Calculated properties

When monoclinic BaSiO3 (barium metasilicate) in P21/c, no. 14 is calculated with r²SCAN, the clamped-ion permittivity ε_∞ computed with the r2SCAN functional is 2.95.

We ran r²SCAN on skutterudite Sn3Ir2Se3 and found that its clamped-ion permittivity ε_∞ computed with the r2SCAN functional is 14.25.

We ran r²SCAN on hexagonal Zn2InGaO5 in P63/mmc, no. 194 and found that its clamped-ion permittivity ε_∞ computed with the r2SCAN functional is 4.08.

When Y2Si3O3N4 melilite is calculated with r²SCAN, the clamped-ion permittivity ε_∞ computed with the r2SCAN functional is 4.18.

When tetragonal Ag2InGaS4 in I-4, no. 82 is calculated with r²SCAN, the clamped-ion permittivity ε_∞ computed with the r2SCAN functional is 6.35.

When triclinic Ba16Sn7GeS32 in P1, no. 1 is calculated with r²SCAN, the clamped-ion permittivity ε_∞ computed with the r2SCAN functional is 4.95.

We ran r²SCAN on tetragonal LiGa3As2Te2 in P-4m2, no. 115 and found that its clamped-ion permittivity ε_∞ computed with the r2SCAN functional is 8.80.

When triclinic Mg8Cd15SnS24 in P1, no. 1 is calculated with r²SCAN, the clamped-ion permittivity ε_∞ computed with the r2SCAN functional is 4.91.